Simulation summary

Formula & Functional & ΔE relative to C2221 [meV/atom] \\
\hline
alpha-cristobalite silicon(IV) oxide & PET-OMat-S (machine-learned potential) & 0.27 \\